First-principles data

Ce3La3MgSn in P-4m2 was studied in MS0 (remark: doubtful: the cell and its end members may not have kept one structure), where its mixing energy relative to MgLa6Sn and MgCe6Sn in the P4/mmm structure equals 34.58 meV atom⁻¹.